{"formula": "Tl4Zn3F10", "sg": "I4/mmm", "xc": "r²SCAN", "calculated least direct gap with spin-orbit coupling [eV]": 3.96}